Computed values

We ran PET-OMat-S (machine-learned potential) on an ordered ZnS0.5Se0.5(11-20) slab (P3m1) (3.9-Å-thick slab) and found that its surface energy per unit area is 0.24 J m⁻².